compound & space group & case & functional & remark & magnetization M [μB/atom] \\
\hline
wolframite-type NiWO4 & - & uniaxially strained by +2% along [100] & r2SCAN & not the ground state & 0.33 \\
rhombohedral Ba1 Cs4 F12 Ni3 & R-3m & - & PBE+U & - & 0.30 \\